DFT results

Compound; Space group; System; Theory; Remark; Result
trigonal Ru3Ir2Co; P-3m1; -1.5% [0001] uniaxial strain; PW91; -; "density of states within about 0.2 eV of the Fermi level 1.062 states/eV per atom; spin polarisation near the Fermi level -8.40 %; largest spin moment on one atom 1.265 μB"
TaNbS2Se2; -; sheet; AM05; -; density of states within about 0.2 eV of the Fermi level 0.520 states/eV per atom
hexagonal TaWS4; P-6m2; +1% isotropic strain within the (0001) plane; PBE; -; density of states within about 0.2 eV of the Fermi level 0.389 states/eV per atom
Pt2Se3Te; P3m1; -0.8% biaxial strain in the (0001) plane; rev-vdW-DF2; -; "density of states within about 0.2 eV of the Fermi level 0.548 states/eV per atom; energy relative to the unstrained cell 1.046 meV/atom; mean in-plane stress, positive in tension -0.996 GPa"
NaCl-type InSe; -; -; rVV10; -; "density of states within about 0.2 eV of the Fermi level 0.532 states/eV per atom; mean Fermi velocity 7.937 10⁵ m/s"
LaIn3; Pm-3m; -; PBEsol; -; "density of states within about 0.2 eV of the Fermi level 0.525 states/eV per atom; shear modulus (Hill average) 33.59 GPa; Young's modulus (Hill average) 84.93 GPa; elastic constant C11 99.78 GPa; elastic constant C12 40.10 GPa; elastic constant C44 36.36 GPa"
NbSe2; -; sheet; PBE; -; "density of states within about 0.2 eV of the Fermi level 0.700 states/eV per atom; mean in-plane Young's modulus of the sheet 71.99 N/m"
trigonal MgHg2PAs; P3m1; -; PBE; -; density of states within about 0.2 eV of the Fermi level 0.248 states/eV per atom
monoclinic AuAgSn3; C2; -; r²SCAN+rVV10; doubtful; density of states within about 0.2 eV of the Fermi level 0.407 states/eV per atom
hexagonal Cd4P2Se; P-6m2; -; r²SCAN; -; density of states within about 0.2 eV of the Fermi level 0.042 states/eV per atom
L12 AuCu3; -; under uniaxial strain of +3% in the [001] direction, other dimensions fixed; PBEsol; -; "density of states within about 0.2 eV of the Fermi level 0.304 states/eV per atom; mean Fermi velocity 8.307 10⁵ m/s; energy relative to the unstrained cell 6.306 meV/atom; uniaxial stress, positive in tension 5.804 GPa"
trigonal Cd3SeTe2; P-3m1; -; r²SCAN+rVV10; doubtful; density of states within about 0.2 eV of the Fermi level 0.244 states/eV per atom